FeSnF6·6H2O in R-3 by r²SCAN+U+rVV10 → CBM effective mass 0.74 mₑ
K2Mg(NH2)4 in P21/c, no. 14 by r2SCAN → CBM effective mass 0.47 mₑ
ZnPSeS2 in C2/m, no. 12 by r²SCAN+rVV10 → CBM effective mass 0.29 mₑ
C13H10N2O4 in P21 by r²SCAN+rVV10 → CBM effective mass 4.00 mₑ
BaSrBiInO6 in F-43m by r2SCAN → CBM effective mass 0.14 mₑ
FrRuCl6 in R-3m, no. 166 by r²SCAN+rVV10 → CBM effective mass 1.90 mₑ
EuMgNiH4 in P213 by r2SCAN → CBM effective mass 1.30 mₑ
BaAgF4 in I4/mcm, no. 140 by r2SCAN → CBM effective mass 33.00 mₑ
dimorphite (As4S3) by r²SCAN+rVV10 → CBM effective mass 1.40 mₑ
AgIrCl6 in C2 by r²SCAN+rVV10 → CBM effective mass 6.50 mₑ
Sr3Co2NbO9 in C2, no. 5 by r²SCAN+U → CBM effective mass 1.00 mₑ
Ba4AsH5 in C2/m by r²SCAN+rVV10 → CBM effective mass 1.00 mₑ
K3YIn2O6 in C2/m, no. 12 by r2SCAN → CBM effective mass 0.38 mₑ
VO(PO4) in C2/c, no. 15 by r2SCAN → CBM effective mass 1.20 mₑ
C6H2Ag2N2O4 in P43, no. 78 by r²SCAN+rVV10 → CBM effective mass 7.00 mₑ
C7H5ONS in P21 by r²SCAN+rVV10 → CBM effective mass 5.30 mₑ
CaBiMnO5 in P21/c, no. 14 by r²SCAN+U → CBM effective mass 2.20 mₑ
K2Zn3Cl8 in C2/m by r²SCAN+rVV10 → CBM effective mass 0.48 mₑ
Rb2CuBrCl3 in Aea2 by r²SCAN+rVV10 → CBM effective mass 4.10 mₑ
Cs2CaF4 in I4/mmm, no. 139 by r2SCAN → CBM effective mass 0.49 mₑ
La7RuCl12 in R-3, no. 148 by r²SCAN+rVV10 → CBM effective mass 7.30 mₑ
LiMgPdSn-type TiFeCoAl by r2SCAN → CBM effective mass 0.86 mₑ
Ra2MnBr6 in P21/c, no. 14 by r²SCAN+U+rVV10 → CBM effective mass 3.30 mₑ
Li2YScSe4 in P2/m, no. 10 by r2SCAN → CBM effective mass 0.63 mₑ
CrPSe3S in C2/m by r²SCAN+rVV10 → CBM effective mass 0.63 mₑ
LiSrSeCl in R-3m by r²SCAN+rVV10 → CBM effective mass 0.58 mₑ
Fr2NaInBr6 in Fm-3m, no. 225 by r²SCAN+rVV10 → CBM effective mass 0.36 mₑ
MgGe(SO4)3 in R3c by r2SCAN → CBM effective mass 0.46 mₑ
NiN2S2 in C2/m, no. 12 by r²SCAN+rVV10 → CBM effective mass 0.95 mₑ
NaAgF6 in R-3, no. 148 by r2SCAN → CBM effective mass 22.00 mₑ
La3SbO3 in C2/m, no. 12 by r2SCAN → CBM effective mass 1.20 mₑ
NaAlCr2O8 in C2/m by r2SCAN → CBM effective mass 3.20 mₑ